Compound	System	Method	Remark	Result
θ-CuAl<sub>2</sub>(001) (Al-terminated)/WC-type TaN(0001) (Ta-terminated) CSL interface with W in place of Cu	substituting for Cu 2.9 Å from the interface plane, one solute atom per 1.08 nm², matched at 3:15 surface cells, rotated by 15°, TaN strained by 0.1% and -3.7%	r2SCAN	not checked against measurements; an idealized interface, with no sites tried inside the TaN	segregation energy from substitutional solution in the CuAl<sub>2</sub> bulk (negative when the solute is bound) -0.57 eV
Ta substituting for Al at the (112)[1-10] symmetric tilt grain boundary in θ-CuAl2	one solute atom per 0.83 nm²	r2SCAN	not checked against measurements	energy of the solute at its most stable segregation site minus that on a substitutional site in bulk CuAl<sub>2</sub> -0.50 eV
Ru substituting for Al at the coincidence interface of Al-terminated θ-CuAl2(001) with Ti(0001)	one solute per 1.08 nm² of interface, lattice-matched at 3:15 surface cells with a 15° twist, mismatch strain of 0.1% and -3.6% taken up by Ti	r2SCAN	not checked against measurements; an idealized interface, with no sites tried inside the Ti; the partner has distorted; the host has moments that may be an artifact; the interface was relaxed in a higher electronic state	energy of the solute at its most stable segregation site minus that on a substitutional site in bulk CuAl<sub>2</sub> -1.17 eV
Ti_Cu at the θ-CuAl<sub>2</sub>(001)/TiN(001) CSL interface with Al termination of the θ-CuAl<sub>2</sub>	1 solute per 0.72 nm², 1:4 surface unit cell match, twist angle 0°, TiN strain 0.3% and 0.3%	r2SCAN	not checked against measurements; an idealized interface, with no sites tried inside the TiN	energy of the solute at its most stable segregation site minus that on a substitutional site in bulk CuAl<sub>2</sub> -0.44 eV